Computed values

- the gas-phase dissociative ionization e⁻ + Ge(NHMe)4 → Ge(NHMe)3⁺ + NHMe + 2 e⁻: ωB97M-V//ωB97X-D3(BJ) (remark: not checked against measurements) thermochemical threshold energy at 0 K 9.08 eV
- cubic Au (Fm-3m, No. 225), substitutional W: r2SCAN + defect scattering theory (remark: it's magnetic in only some functionals) residual resistivity in the dilute limit 14.6 μΩ cm per at.%
- clean Mo(110), S atom (bonded to H and C, and to 2 Mo of the surface) of intact adsorbed HexSH, surface coverage 0.89 nm⁻²: r2SCAN+rVV10 (remark: at best metastable, as a reacted form is lower) bond length S-H 1.36 Å, bond length S-C 1.85 Å, shortest bond length S-Mo (to the surface) 2.43 Å, longest bond length S-Mo (to the surface) 2.44 Å, height above the adsorbate-free surface's top heavy atom 2.1 Å
- a-TiO2, reaction Ti-O + HF → Ti-F + H-O of one molecule with one Ti-O bond, at one 1.79 Å bond picked for a low product, with the attacked Ti bonded to 5 O, and the leaving O to 2 Ti at an angle of 138° to the bond, with the molecule beside it, before it reacts: r2SCAN+rVV10 (remark: a learned potential made the glass; other bonds change too) Bader charge of the attacked Ti 2.29 e, Bader charge of the leaving O -1.05 e, Bader charge of the molecule's F -0.80 e, Bader charge of the transferred H 0.75 e
- amorphous indium gallium zinc oxide with an atomic ratio of In:Ga:Zn = 2:1:2, O atom (bonded to 2 In and 1 Zn; 3.10 Å from the defect) at interstitial H (charge -1; as a hydroxyl; nearest metals Zn at 2.3 Å, In at 2.5 Å, Zn at 2.5 Å, In at 2.6 Å and Ga at 2.7 Å): DFT (r2SCAN) (remark: not checked against measurements; a learned potential made the glass; it may ionize in a larger cell; metals trap two of the electrons, and in HSE06 such forms are almost never as stable as charge +1; includes a lasting rearrangement of the glass; without the cell's charged background, about 0.2 eV higher per unit of positive charge; with the core hole its sign may differ) initial-state O 1s binding-energy shift (relative to its element's mean in the defect-free film) -0.41 eV, initial-state O 1s binding-energy shift (relative to the same atom without the defect) -0.18 eV
- amorphous InGaZnO4 of low density (4.75 g/cm³), Ga atom (bonded to 4 O at 1.80 to 1.89 Å), defect-free, quenched sample 1: r2SCAN with semicore states (remark: such values missed their lab check; a learned potential made the glass) quadrupole coupling C_Q of ⁷¹Ga 16.9 MHz
- gaseous CHFClI, name: chlorofluoroiodomethane: ωB97M-V//ωB97X-D3(BJ) C 2p share of the extra electron's orbital in the fragmented anion 66 %, Cl 3p share of the extra electron's orbital in the fragmented anion 12 %, F 2p share of the extra electron's orbital in the fragmented anion 9 %, C 2s share of the extra electron's orbital in the fragmented anion 7 %, share of the extra electron's orbital in the fragmented anion that lies outside the free atoms' occupied shells 6 %, root-mean-square radius of the extra electron's orbital in the fragmented anion 1.3 Å
- thermal ALD of Al3Ta on Al-terminated Al3Ta(110) using TaCl5 and then Al(CH3)3, doses: 10 Pa for 2 s then 100 Pa for 10 s, with 5 s purges: a mean-field microkinetic model on optB88-vdW//rev-vdW-DF2 (worse than guessing on published processes) (remark: this model missed its lab check; saturation is unsure, as dense layers rebuild the surface; no growth of Al3Ta; that may be false, as this functional puts deposition too far uphill) net Al growth per cycle (100 °C) 0.00 atoms/nm², net Ta growth per cycle (100 °C) 0.11 atoms/nm²
- bare C54-phase TiSi2(001), aniline adsorbed, surface cell area 1.57 nm², p = 10 Pa: transition-state theory on optB88-vdW//r2SCAN+rVV10 (remark: not checked against measurements; includes a rearrangement of the surface; the slab has a lower form) log10 of the equilibrium fractional coverage by the intact molecule, ignoring reactions (250 °C) 0.0
- Cr substitutional at the Hf site of freestanding single-layer 1T-HfSe2: r2SCAN+rVV10 (remark: depends on the cell's size; a lower bound, as the guest's own compounds aren't counted; not checked against measurements) formation energy when neutral (Hf-rich, with Cr from bcc Cr) 2.85 eV, formation energy when neutral (Se-rich, with Cr from bcc Cr) -1.56 eV
- Sr single atom on defective free-standing graphene with one C vacancy: rev-vdW-DF2 on r2SCAN+rVV10 geometries (remark: not checked against measurements) barrier to pass through the sheet from where it lands 7.06 eV
- ZnO, Al substitutional on Zn complexed with a N substitutional on O, charge 0, Cs symmetry, local vibrational mode: the highest of 9, shared by the defect's Al and N: DFT (r2SCAN) (remark: its lab check passed, but had no case like this) harmonic wavenumber 802 cm-1, harmonic wavenumber (¹⁵N in place of ¹⁴N at the defect's N) 783 cm-1